We ran rev-vdW-DF2 on the transition state for diffusion of O into the Mo/Si-terminated tetragonal MoSi2(110) surface (the most weakly bound atom of an adsorbed layer of 5.6 O atoms/nm² (3 per cell), with the others left on the surface, between its most stable site on the surface and that up to 2.15 Å deep) (remark: the saddle leads to a state with another adatom moved) and found that its lower of the two O vibrational frequencies perpendicular to the path (host atoms fixed) is 362 cm⁻¹ and its higher of the two O vibrational frequencies perpendicular to the path (host atoms fixed) is 575 cm⁻¹. We ran rev-vdW-DF2 on the saddle point for O migration into the Ru(10-10) surface (most weakly bound O adatom at a coverage of 4.3 atoms/nm² (3 per cell), the rest remaining adsorbed, between its most stable surface site and its most stable subsurface site within 2.15 Å of the surface) (remark: rough, as the saddle is mainly a motion of other atoms; the saddle leads to a state with another adatom moved) and found that its lower of the two O vibrational frequencies perpendicular to the path (host atoms fixed) is 312 cm⁻¹ and its higher of the two O vibrational frequencies perpendicular to the path (host atoms fixed) is 562 cm⁻¹.